Simulation summary

Within r2SCAN meta-GGA, Ru migration by the vacancy mechanism in ZrN [Fm-3m] (rock-salt, on Zr's site, paired with a vacancy of Zr) (remark: The lowest form has the vacancy as far from the guest as the definition allows, so they may repel, and be kept together only by the definition) is found to have an energy barrier for three-dimensional migration of 2.71 eV.